{"formula": "amorphous InGaZnO4 (cooled at 270 K/ps)", "case": "Zn atom (neighbours O at 1.88, 1.94 and 2.11 Å; H at 1.67 Å; nearest metal In at 2.98 Å; 1.67 Å from the defect) at interstitial H (charge -1; as H on metal; nearest metals Zn at 1.7 Å, In at 1.8 Å, Ga at 3.0 Å, Zn at 3.0 Å and Ga at 3.5 Å)", "xc": "HSE06 ΔSCF on r2SCAN geometries", "remark": "not checked against measurements; a learned potential made the glass; usually not the lowest form at this charge; without the cell's charged background, about 0.2 eV higher per unit of positive charge", "zinc 2p core-level binding energy minus its mean value in the film without defects [eV]": -0.11}